Simulation summary

Compound & Space group & Functional & Shear modulus [GPa] & Young's modulus [GPa] \\
\hline
NaNi3O5 & P21/m & r²SCAN & 69 & 175 \\
CuTaO$_{3}$ & C2/m & r2SCAN+U & 31 & 80 \\
Ge3Te2S & P-3m1 & r2SCAN+rVV10 & 47 & 112 \\
Na$_{3}$Ga$_{3}$Te$_{2}$O$_{12}$ garnet & - & r²SCAN & 64 & 161 \\
Ba2ZnOsO6 & Fm-3m & r²SCAN & 62 & 162 \\
CaBiO$_{3}$ & P2$_{1}$/c & r2SCAN+rVV10 & 56 & 147 \\
In8Cr(PF6)7F6 & P1 & r²SCAN & 4 & 12 \\
scheelite zirconium orthogermanate & - & r2SCAN+rVV10 & 100 & 262 \\